Simulation summary

At the rev-vdW-DF2 level, Y2Sc3SiTe5 (No. 12) (remark: doubtful: it includes the strain energy of another functional's geometry) shows an alloy formation enthalpy from the C2/m parent compounds Sc5SiTe5 and Y5SiTe5 of 25.92 meV per atom. At the BEEF-vdW level, Y4ScSiTe5 (C2/m) (remark: doubtful: it includes the strain energy of another functional's geometry) shows an alloy formation enthalpy from the C2/m parent compounds Sc5SiTe5 and Y5SiTe5 of 20.30 meV per atom.